1. CsNdTe2 [#166], holes: r2SCAN + spin-orbit coupling Seebeck coefficient at 600 K and a carrier concentration of 1e+18 cm⁻³ 514 uV/K, Seebeck coefficient at 600 K and a carrier concentration of 1e+19 cm⁻³ 320 uV/K, Seebeck coefficient at 600 K and a carrier concentration of 1e+20 cm⁻³ 150 uV/K, Seebeck coefficient at 600 K and a carrier concentration of 1e+21 cm⁻³ 56 uV/K
2. LaMo3(BO3)4 [#155]: r2SCAN+U 1D u_rms(La) at 0 K 0.036 Å, 1D u_rms(Mo) at 0 K 0.033 Å, 1D u_rms(B) at 0 K 0.052 Å, 1D u_rms(O) at 0 K 0.059 Å
3. LaSb5O12 [#166]: HSE06 hybrid DFT ion-clamped dielectric constant 3.91, refractive index n 1.98, birefringence 0.027, below-bandgap Fresnel reflectance 0.108, electronic contribution to the polarizability 30.0 Å³ per formula unit
4. Cu3PSe2S2 [#31], holes: r2SCAN + spin-orbit coupling (remark: The undoped crystal's own electrons and holes change the coefficient by 10 μV/K or more up to 10¹⁹ per cm³ at 900 K, and the second set's often at heavier doping and lower temperature too. Those values hang on the gap, and on giving electrons and holes the same relaxation time. r2SCAN usually makes a gap too narrow. HSE06 gives these bands a gap of 1.56 eV) maximum PF/τ at 300 K 8.6 ×10¹⁰ W/(m K² s), maximum PF/τ at 600 K 28 ×10¹⁰ W/(m K² s), maximum PF/τ at 900 K 45 ×10¹⁰ W/(m K² s)